Computed values

beta-NiH / LDA / mean Fermi velocity: 4.424 10⁵ m/s
ordered Ge₁.₅Sn₀.₅SiN₄ [Pm] / PET-MAD-S 1.6 (machine-learned potential) / shear modulus (Hill average): 79.81 GPa / Young's modulus (Hill average): 209.7 GPa / highest zone-centre vibration of the computed cell: 1006 cm⁻¹ / energy of mixing from Ge3Si3N8 and Ge3Sn3N8 in the P-6 structure: 59.38 meV/atom